Calculated properties

wurtzite AlN [P63mc], Hf on Al's site next to Hf on Al's site, charge +1, spin 1/2, about Cs symmetry, nucleus: Al with 4 N at 1.86 to 1.90 Å, 3.15 Å from the atom with the most spin, mean of 2 alike by r2SCAN on HSE06 geometries (remark: the isotropic part lacks core polarization) → ²⁷Al Fermi contact coupling A_iso 16.2 MHz, ²⁷Al anisotropic hyperfine constant b (A∥ = a + 2b) 0.89 MHz
corundum (Al2O3), gallium–vacancy defect pair (Ga(Al)–Vac(Al)), charge -1, spin 1, about C1 symmetry, nucleus: Al with 6 O at 1.89 to 1.94 Å, part of the defect, 3.74 Å from the atom with the most spin by r2SCAN on HSE06 geometries (remark: the isotropic part lacks core polarization) → ²⁷Al Fermi contact coupling A_iso -0.56 MHz, ²⁷Al anisotropic hyperfine constant b (A∥ = a + 2b) 0.26 MHz